First-principles data

HSE06 ΔSCF on r²SCAN geometries run on monoclinic HfO2 in P21/c, Sn on Hf's site next to Ta on Hf's site, charge +1, atom: Sn with 7 O at 2.02 to 2.51 Å, part of the defect (remark: such values missed their lab check, which had only other elements) finished: Sn 3d core-level shift with respect to Sn_Hf in the 0 charge state = 0.20 eV